[r2SCAN] Mg3Au2Ga in P4/mmm: density of states at the Fermi level with spin-orbit coupling = 0.26 per eV per atom
[r2SCAN] CaSr2SbO6 in P21/c: density of states at the Fermi level with spin-orbit coupling = 0.44 per eV per atom
[r2SCAN] CrPt2Si3 in Pmc21: density of states at the Fermi level with spin-orbit coupling = 0.12 per eV per atom, atomization energy per atom with SOC = 5.12 eV per atom
[r2SCAN] Y2Ag3SnS6 in C2/m: density of states at the Fermi level with spin-orbit coupling = 0.17 per eV per atom
[r2SCAN] Ga7Ta3 in C2/m: density of states at the Fermi level with spin-orbit coupling = 0.30 per eV per atom
[r2SCAN] Zn2Au4ZrY in P4/mmm: density of states at the Fermi level with spin-orbit coupling = 0.47 per eV per atom
[r2SCAN] RhV2Ta in Ama2: density of states at the Fermi level with spin-orbit coupling = 0.52 per eV per atom, atomization energy per atom with SOC = 5.84 eV per atom
[r²SCAN+rVV10] Bi5Sr8As in I-4: density of states at the Fermi level with spin-orbit coupling = 0.37 per eV per atom
[r2SCAN] AuNb3N in Cmcm: density of states at the Fermi level with spin-orbit coupling = 0.62 per eV per atom
[r2SCAN] CaMg3Au2 in Pmc21: density of states at the Fermi level with spin-orbit coupling = 0.40 per eV per atom
[r2SCAN] Sn3Pd4SrBa2 in P-4m2: density of states at the Fermi level with spin-orbit coupling = 0.58 per eV per atom
[r2SCAN] RuCo3Hf4 in I4/mmm: density of states at the Fermi level with spin-orbit coupling = 0.44 per eV per atom, atomization energy per atom with SOC = 6.02 eV per atom
[r2SCAN] Sr2Rh4GaSn3 in P-4m2: density of states at the Fermi level with spin-orbit coupling = 0.49 per eV per atom
[r²SCAN+rVV10] BiIn2IrLa in P4/mmm: density of states at the Fermi level with spin-orbit coupling = 0.87 per eV per atom
[r²SCAN+rVV10] Fr2PbBi2 in C2/m: density of states at the Fermi level with spin-orbit coupling = 0.11 per eV per atom
[r2SCAN] MnPd5Au6 in Cmmm: density of states at the Fermi level with spin-orbit coupling = 0.38 per eV per atom
[r²SCAN+rVV10] Ni3Te4 in R-3m: density of states at the Fermi level with spin-orbit coupling = 0.50 per eV per atom
[r2SCAN] Al2MnTa in P4mm: density of states at the Fermi level with spin-orbit coupling = 0.44 per eV per atom, atomization energy per atom with SOC = 4.64 eV per atom
[r2SCAN] Pd6NiTa2 in P42/mnm: density of states at the Fermi level with spin-orbit coupling = 0.49 per eV per atom
[r2SCAN] Mg4Pd2Sn5 in P2/m: density of states at the Fermi level with spin-orbit coupling = 0.37 per eV per atom
[r2SCAN] SnGaZn2Ba in I4mm: density of states at the Fermi level with spin-orbit coupling = 0.33 per eV per atom
[r2SCAN] Ga4Au3AgBa2 in P-4m2: density of states at the Fermi level with spin-orbit coupling = 0.53 per eV per atom
[r2SCAN] Hf2InAl in P4/mmm: density of states at the Fermi level with spin-orbit coupling = 0.69 per eV per atom
[r²SCAN+rVV10] Fr3Am2Cl8 in P-1: density of states at the Fermi level with spin-orbit coupling = 0.71 per eV per atom